With GGA-PBEsol, we obtain for Cu [Fm-3m] a DOS within ~0.2 eV of EF of 0.298 states/eV per atom, a mean Fermi velocity ⟨vF⟩ of 10.94 10⁵ m/s, a polycrystalline shear modulus in the Voigt-Reuss-Hill approximation of 58.66 GPa, an E_Hill of 157.5 GPa, an elastic stiffness constant C11 of 206.1 GPa and an elastic stiffness constant C12 of 146.4 GPa. In experiments on Cu (Fm-3m), the shear modulus is 48.3 GPa (293 K, 99.9% purity), the Young's modulus is 125 GPa (annealed), the C11 is 168.4 GPa (cubic, single crystal, 298 K) and the C12 is 121.4 GPa (fcc). With PET-MAD-S 1.6 (machine-learned potential), we obtain for Sc2In3GaN6 [Cm, monoclinic] (biaxial ε∥ = +2.4%, (001) plane) an energy relative to the unstrained structure of 13.23 meV per atom and an average in-plane normal stress (+ tensile, − compressive) of 6.019 GPa. With RPBE, we obtain for rhombohedral KNbO3 an electron effective mass of 0.93 m₀. Calculations on rhombohedral Sb [R-3m, rhombohedral] (uniaxially strained by -1% along [11-20]) with PET-OMAD-S (machine-learned potential) yield a lowest zone-centre optic mode frequency (negative when imaginary) of 92.42 cm^-1.